crystal, system, theory, remark, ΔE_B(Zr 3d5/2) relative to the substrate line [eV]
"hydroxylated monoclinic ZrO2(001), with 7.5 bridging OH per nm²", "surface Zr atom (bonded to 6 O, and to O of the adsorbate; 1.1 Å below the adsorbate-free surface's top heavy atom) beside the adsorbed product of the step O-H* + Ti(OiPr)4 → O-Ti(OiPr)3* + iPrOH, coverage 0.93 per nm²", PBEsol ΔSCF on r2SCAN+rVV10 geometries, "its lab check passed, but had no case like this; the product may have lower forms; less sure for a transition metal in a compound", -0.12